Task: estimate the OFR2 result for Ga_Sb in rhombohedral Au3Sb2 [R-3m] (1 of 14 replaced) (remark: doubtful: it includes the strain energy of another functional's geometry).
Answer: substitutional energy -0.1 eV

Task: estimate the rVV10 result for Bi_Si in orthorhombic SiCl2 [Pnma] (1 of 8 replaced) (remark: doubtful).
Answer: net spin magnetisation per cell 0.189 μ_B and largest atomic spin magnetic moment 0.012 μ_B

Task: estimate the HISS result for the (100) surface of Mg4MnSTe4 [I-4] (4.9 Å film).
Answer: E_vac − E_CBM 3.9 eV

Task: estimate the r2SCAN+rVV10 result for hexagonal Ta2MoN3(11-20) [P-6m2] (thickness t = 4.4 Å).
Answer: average DOS within approximately ±0.2 eV of the Fermi level 0.742 states/eV per atom

Q: What does r²SCAN give for La2AgAuGa4 [Amm2]?
A: The mean atomic volume is 21 Å³/atom.

Task: estimate the r2SCAN+D3(BJ) result for orthorhombic KCO2H [Cmcm].
Answer: mean atomic volume 13 Å³/atom

Task: estimate the r2SCAN+SOC result for Au5Cu [P4/mmm].
Answer: calculated bandgap 0.0 eV

Task: estimate the r2SCAN+SOC result for monoclinic Ga8Al3(100) [C2/m] (thickness t = 8.5 Å) (remark: doubtful: the cells may differ in a second way, such as a distortion that only some of them made, so their differences needn't come from the stated change).
Answer: average DOS within approximately ±0.2 eV of the Fermi level 0.312 states/eV per atom